Computed values

| formula | space group | functional | remark | lattice parameter a [Å] |
|---|---|---|---|---|
| BaSnO2 | Pmmn | r2SCAN+rVV10 | doubtful: two programs disagree under rev-vdW-DF2 | 3.930 |